amorphous Si3N4 with 4.3 NH2 and 4.3 NH per nm², butyl(dimethylamino)dimethylsilane adsorbed, 2.33 nm² cell / transition-state theory on r2SCAN+rVV10 (remark: not checked against measurements; one patch of a glass that a learned potential made; the slab has a lower form) / Arrhenius activation energy of molecular desorption (250 °C) 0.75 eV / log10 of the prefactor of molecular desorption in s⁻¹ (250 °C) 19.2 / log10 of the rate constant of molecular desorption in s⁻¹ (150 °C) 10.2 / log10 of the rate constant of molecular desorption in s⁻¹ (250 °C) 12.0 / log10 of the rate constant of molecular desorption in s⁻¹ (350 °C) 13.1
amorphous SiO₂ with 4.1×10¹⁴ OH/cm², H2 adsorbed on a full inhibitor layer of methanesulfonic acid (bound by MeSO3H + OH* → CH3SO3* + H2O; 3.4 per nm²), 1.45 nm² supercell / transition-state theory on HSE06-D3(BJ)//r2SCAN+rVV10 (remark: r2SCAN+rVV10 missed its lab check on layers' densities and losses; one patch of a glass that a learned potential made; the slab has a lower form) / Arrhenius activation energy of molecular desorption (250 °C) 0.03 eV / log10 of the rate constant of molecular desorption in s⁻¹ (150 °C) 12.4 / log10 of the rate constant of molecular desorption in s⁻¹ (250 °C) 12.5 / log10 of the rate constant of molecular desorption in s⁻¹ (350 °C) 12.5 / log10 of the rate constant of molecular desorption in s⁻¹ (450 °C) 12.5
amorphous HfO₂ with 6.7×10¹⁴ OH/cm², imidazole adsorbed, 1.19 nm² supercell / transition-state theory on rev-vdW-DF2//r2SCAN+rVV10 (remark: not checked against measurements; one patch of a glass that a learned potential made) / Arrhenius activation energy of molecular desorption (250 °C) 1.21 eV / log10 of the rate constant of molecular desorption in s⁻¹ (150 °C) 3.1 / log10 of the rate constant of molecular desorption in s⁻¹ (250 °C) 5.9 / log10 of the rate constant of molecular desorption in s⁻¹ (350 °C) 7.8 / log10 of the rate constant of molecular desorption in s⁻¹ (450 °C) 9.1
bare W(110), octylphosphonic acid adsorbed, 1.48 nm² cell / transition-state theory on rev-vdW-DF2//r2SCAN+rVV10 (remark: this method missed its lab check on desorption; crowded by its periodic images) / Arrhenius activation energy of molecular desorption (250 °C) 2.14 eV / log10 of the rate constant of molecular desorption in s⁻¹ (150 °C) -4.6 / log10 of the rate constant of molecular desorption in s⁻¹ (250 °C) 0.3 / log10 of the rate constant of molecular desorption in s⁻¹ (350 °C) 3.6 / log10 of the rate constant of molecular desorption in s⁻¹ (450 °C) 6.0